Simulation summary

| formula | case | theory | lattice parameter a [Å] |
|---|---|---|---|
| rock salt GaN with compensating vacancies on 2.08% of the cation sites and compensating vacancies on 2.08% of the N sites | relaxed lattice, Ga47N47 simulation cell | r2SCAN | 4.230 |